Computed values

- VSi2 in P6222, F migration by the interstitial mechanism, at the highest saddle for diffusion in three dimensions, F next to 2 Si and 1 V: DFT (r2SCAN) q_Bader(F) -1.00 e, Bader atomic volume of fluorine 8.3 Å3
- amorphous ternary oxide containing indium and gallium in a mole ratio of 3 to 1, In atom (bonded to 6 O; 3.18 Å from the defect) at an O vacancy holding two H (charge +2; as one H on metal and a hydroxyl; the missing O was bonded to 3 In and 1 Ga; nearest metals Ga at 2.0 Å, In at 2.1 Å, In at 2.2 Å, In at 2.4 Å and In at 3.6 Å): DFT (r2SCAN) (remark: such values missed their lab check, which had only other elements; a learned potential made the glass) quadrupole coupling constant C_Q of ¹¹⁵In 153 MHz, η (EFG) 0.31
- hydroxylated monoclinic HfO2(-111) (2.3 terminal OH nm⁻², 2.3 bridging OH nm⁻²), etch step HF(g) → F (on 1 Hf) + H (on 1 O), with the surface's H-O formed, and O-H parted (HF splitting its H-F bond, starting over Hf and O), in-plane supercell area: 1.31 nm2: HSE06-D3(BJ)//r2SCAN+rVV10 (remark: not checked against measurements) E(product) − E(separated reactants) -1.64 eV
- Si₂Ge≡Ge• centre near the SiO2/relaxed Si0.75Ge0.25(001) interface, 0.9 Å into the Si0.75Ge0.25 from interface 1, total charge 0, reaction: Ge• + H2O → Ge-OH + H: r2SCAN+rVV10 + transition-state theory with a kT/h prefactor (remark: one path at one site in one model; the released atom ends up bonded, not free; not checked against measurements) common logarithm of the forward rate coefficient in s⁻¹, with zero-point correction, at 125 °C 5.5, common logarithm of the forward rate coefficient in s⁻¹, with zero-point correction, at 400 °C 8.7, zero-point-corrected log10 of the reverse reaction rate in s⁻¹ at 125 °C 5.2, zero-point-corrected log10 of the reverse reaction rate in s⁻¹ at 400 °C 8.6
- H diffusion along the coincidence interface of Cu(111) with two sheets of graphene, matched at 12:13 surface cells, rotated by 16.1°, graphene strained by -1.5% and -1.5%: rev-vdW-DF2 (remark: the same calculation in r2SCAN missed its lab check; an idealized interface) H interstitial migration barrier along [-101] 0.17 eV, H interstitial migration barrier along [1-21] 0.17 eV
- Si, N_{i}-Bi_{Si} pair, spin magnetic moments of 1 and 0 μB in charge states +1 and 0, respectively: DFT (r2SCAN) ΔQ (+1/0) 3.68 amu^½ Å, ΔR_max between charge states +1 and 0 0.20 Å
- crystalline BP (F-43m) containing 3.12 Be_B impurities per hundred B sites (1.3×10²¹ cm⁻³), host at its undoped r2SCAN lattice constants, with an ordered array of neutral impurities: DFT (r2SCAN) (remark: the same calculation in HSE06 missed its lab check) relative spin-orbit correction to the hole conductivity mass (host bands held rigid, equal hole density) 1 %
- monoclinic (P21/c) ZrO2 supercell with 12.5 Al atoms per 100 cation sites and 3.12 compensating vacancies per 100 O sites, with the dopants filling consecutive cation planes stacked along [001] of the polar phase, fully relaxed Zr28Al4O62 supercell: r2SCAN+rVV10 (remark: the monoclinic phase is strongly distorted) density (ρ) 5.504 g/cm3, effective frequency of the polar phonons 345 1/cm
- amorphous InGaZnO4 cooled from the melt at 3 K/ps, hydroxyl's O at interstitial H (charge +1): r2SCAN with half a core hole (remark: such values missed their lab check; a learned potential made the glass; some sites include a lasting rearrangement of the glass) ⟨ΔE_centroid⟩ (O K-edge XAS, same atom with defect minus without, mean over 33 sites) 1.41 eV, lowest value over 33 sites of the oxygen K-edge X-ray absorption centroid shift, referenced to the same atom without the defect 0.91 eV, O K-edge absorption centroid shift relative to the same atom without the defect, maximum over 33 sites 1.90 eV, O K-edge NEXAFS centroid shift scatter (1σ, N = 33 sites) 0.26 eV, averaged shift in the mean absorption energy of the O K edge relative to the same atom without the defect, 3 sites bonded to 2 In 1.50 eV, shift in the centre of gravity of the O K-edge absorption with respect to the same atom in the absence of the defect, mean across the 5 sites with 2 In and 1 Zn bonded neighbours 1.30 eV
- Ru in P6_3/mmc, cleavage along a (0001) plane doped with Pt at Ru sites, 3.95 Pt atoms/nm² (1 per 4 primitive surface cells), charge-neutral supercell, cleaved between atomic layers 2.13 Å apart, Pt on the relaxed cleavage surface: DFT (r2SCAN) q_Bader(Pt) -0.57 e, closest Pt-Ru contact 2.687 Å, z(Pt) − z(topmost host atom) 0.13 Å
- HfZrO4 in Pc, H_{i}-Mg_{Hf} pair, spin magnetic moments of 1 and 0 μB in charge states -2 and -3, respectively: r2SCAN + one-dimensional multiphonon theory with HSE06 coupling (remark: one charge is never the lowest (negative U); the pair isn't bound at some charges; one vibration describes it poorly; such values missed their lab check badly, and real capture can be far faster) σn (direct multiphonon, 300 K, q = -2) 2.1e-23 cm²
- clean (110) surface of tantalum, In atom (in CH3In; bonded to C, and to 3 Ta of the surface) of reacted InMe3 (split into CH3In (on Ta) and 2 × CH3 (on Ta)), surface coverage 0.81 nm⁻²: r2SCAN ΔSCF on r2SCAN+rVV10 geometries (remark: not checked against measurements; other products may be lower) work-function-corrected In 3d5/2 core-level shift relative to In bonded to 3 C in gaseous InMe3 (adsorbate-free surface Φ added) -1.92 eV, initial-state part of the In 3d5/2 shift (relative to In bonded to 3 C in gaseous InMe3, after adding the adsorbate-free surface's work function) 1.40 eV, final-state (screening) part of the In 3d5/2 shift (relative to In bonded to 3 C in gaseous InMe3, after adding the adsorbate-free surface's work function) -3.32 eV
- the reactant complex of the gas-phase protolysis Ti(CH3O)Cl3 + CH3OH → Ti(CH3O)2Cl2 + HCl, singlet: ωB97X-D3(BJ) titanium–chlorine distance for the bond that the reaction cleaves 2.26 Å, Ti–Cl Mayer BO (bond cleaved in the reaction) 0.94, hydrogen–oxygen distance for the bond that the reaction cleaves 0.97 Å, H–O Mayer BO (bond cleaved in the reaction) 0.94, Ti-O bond distance (bond that forms during the reaction) 2.22 Å, Ti-O MBO (bond formed on reaction) 0.32
- clean (110) surface of tungsten, band of the rock of CH3 bonded to C (4 modes per cell) at the reacting site after the step Ru(dmbd)(CO)3 → Ru(dmbd)(CO)2* + CO* (dmbd = 2,3-dimethylbutadiene), slab model with a cell area of 1.1 nm²: r2SCAN+rVV10 (remark: such values missed their lab check in r2SCAN+rVV10; the product may have lower forms) lowest harmonic frequency in the band 1001 1/cm, harmonic wave number of the uppermost mode in the band 1033 1/cm
- TiSi2 in Cmcm, unsupported Ø 0.95 nm nanowire with [001] axial orientation, made, wire stoichiometry Ti6Si12, 18 atoms in the 1D unit cell, temperature 300 K, axial current flow: RPBE on rescaled r2SCAN geometries (remark: not checked against measurements; its moments gain little, and may vanish with more k-points) ballistic conductance 3.81 G₀, area-specific ballistic conductance G_bal/A 0.404 ×10¹⁵ S/m², bulk-normalized ballistic conductance per area 1.11, σ/σ_bulk in the constant relaxation time approximation with τ = τ_bulk 0.588
- reaction Ti(C6H6)* → Ti(cyclo[CCHCHCHCHCH])* + H* on Si/Ti-terminated Ti5Si3(0001): RPBE//rev-vdW-DF2 (remark: this method puts whole depositions too far uphill; the program warned about an electronic state) reaction energy for separately adsorbed reactants and products -0.41 eV